crystal	symmetry	system	theory	remark	result	expt.
C2Cl2FNS	#19	(001) in-plane biaxial strain of +3.6%, no out-of-plane cell relaxation	HSE06+D3	-	CBM effective mass 2.99 m0	-
rock salt InP	#225	biaxially strained by -1.5% in the (001) plane	DFT-LDA	-	density of electronic states g(E) within roughly 0.2 eV on either side of the Fermi level 0.507 states/eV per atom; mean magnitude of the group velocity on the Fermi surface 7.737 10⁵ m/s; energy difference ΔE with respect to the unstrained lattice 5.287 meV/atom; mean biaxial stress (tension positive) -3.116 GPa	-
Hg3S2Se	R3m	on the lattice of Cd3S2Se	r2SCAN+SOC	-	calculated E_gap 0.0 eV	-
AlGa3Sn4Se4	Pm	on the lattice of AlGa3Sn4Te4	BEEF-vdW	-	density of electronic states g(E) within roughly 0.4 eV on either side of the Fermi level 0.169 states/eV per atom	-
KInAs	#12	-	DFT-LDA	doubtful: it includes the strain energy of another functional's geometry	formation energy per atom -0.4 eV/atom	-
Y5Ge3	#193	-	WC	-	calculated E_gap 0.0 eV	band gap 0 eV (metallic, no gap)
kaliochalcite (KH3Cu2S2O10)	-	-	SevenNet-0 (machine-learned potential)	-	minimum optical phonon frequency ω_min at the Γ point (imaginary modes negative) -414.6 cm^-1	-
CrPt2In	P4/mmm	-1.2% biaxial strain in the (001) plane	SCAN	-	maximum local spin moment 3.690 μ_B	-
C12H8N2O4	#2	at 1 GPa	HSEsol	-	calculated smallest direct gap 3.501 eV; direction-averaged hole mass mh (harmonic mean) 3.724 m0	-
Fe2Te3O12	P21/c	-	DFT (r2SCAN)	not the ground state; doubtful	direction-averaged hole mass mh (harmonic mean) 2.080 m0	-
Ti3SSe3Te2	#156	-	TM	doubtful: it includes the strain energy of another functional's geometry	formation energy per atom -1.1 eV/atom	-
Ru3Cu7	Cm	-	hybrid DFT (HSE06)	-	calculated E_gap 0.0 eV	-
In3AuAl3Ge2	#189	biaxially strained by -1.2% in the (10-10) plane	MS1	doubtful	density of electronic states g(E) within roughly 0.2 eV on either side of the Fermi level 0.341 states/eV per atom	-
LaKSeTe	#160	-	BLYP	-	stiffness matrix element C13 13.50 GPa; stiffness matrix element C33 37.10 GPa; stiffness matrix element C44 13.14 GPa; Poisson's ratio (Voigt–Reuss–Hill average) 0.247; vL (polycrystal) 3.276 km s⁻¹; polycrystalline shear wave velocity 1.899 km s⁻¹	-
ScTaO4	#65	-2% uniaxial deformation along [010]	B3LYP	-	calculated smallest direct gap 4.140 eV	-
KYO2	#194	at 10 GPa	DSH	-	calculated smallest direct gap 7.638 eV	-
Mg5PdIn2	#139	biaxially strained by +1% in the (001) plane	DFT (r2SCAN)	-	strain component in the direction normal to (001) -0.900 %	-
CrAg3S4	P-43m	-	MACE-MPA-0 (machine-learned potential)	-	bulk modulus B0 17 GPa	-
Ag2CaSiSSe3	#8	-	M06	-	calculated smallest direct gap 3.146 eV	-
Nb17O47	P2/m	on the lattice of W17O47	DFT (PBEsol)	-	density of electronic states g(E) within roughly 0.4 eV on either side of the Fermi level 0.502 states/eV per atom	-
YbFe2Ge2	#139	treated as non-magnetic	DFT (r2SCAN)	-	unit-cell parameter a 3.986 Å; length of lattice vector c 9.917 Å	YbFe2Ge2 (CeAl2Ga2 type, I4/mmm): a = 3.924, c = 10.503 Å
SnPb4S2Te3	#107	-	hybrid DFT (HSE06)	-	unit-cell parameter a 4.456 Å; length of lattice vector c 31.57 Å; ρ 7.388 g/cm3; mean NN distance 2.959 Å; d_min(Te–first shell) 3.084 Å; largest Te–ligand distance in the first coordination shell 3.622 Å	-
SnMoS2Se2	C2/m	-	r2SCAN+rVV10	-	formation energy per atom -0.5 eV/atom	-
Al8PAs4Sb3	#160	-	DFT (r2SCAN)	-	calculated E_gap 0.8 eV	-
CIP	#59	-	PET-OMat-S+D3(BJ) (machine-learned potential)	without LO-TO splitting	highest optical phonon frequency at Γ 1407 cm^-1	-
Sr2Y2O5	#123	-	DFT (PBEsol)	doubtful: the cell is unstable against strain in DFT	stiffness matrix element C11 137.5 GPa; stiffness matrix element C12 149.7 GPa; stiffness matrix element C13 63.19 GPa; stiffness matrix element C33 125.4 GPa; stiffness matrix element C44 26.60 GPa	-
MgZrCu	P4/nmm	-	DFT (PBEsol)	-	calculated E_gap 0.0 eV	-
YAlO2S	#99	biaxially strained by -3.6% in the (001) plane	TASK	-	absorption edge at α = 10 μm⁻¹ 5.615 eV; reflectance at 589 nm 11.29 %; 589 nm refractive index 2.012; Im(ñ) at 589 nm 0.000; 193 nm refractive index 2.598; Im(ñ) at 193 nm 0.327	-
BaSr2Mg3O6	C2	-	B3LYP	-	calculated E_gap 5.1 eV	-
Ti2MnNi2CoAl2	P-4m2	on the lattice of Ti2MnRh2CoAl2	hybrid DFT (HSE06)	-	density of electronic states g(E) within roughly 0.2 eV on either side of the Fermi level 0.371 states/eV per atom	-
In4NAs3	Pmm2	-	PBEsol+D3(BJ)	-	density of electronic states g(E) within roughly 0.2 eV on either side of the Fermi level 0.047 states/eV per atom	-
IrRu5	#65	-	TM	-	density of electronic states g(E) within roughly 0.2 eV on either side of the Fermi level 1.001 states/eV per atom	-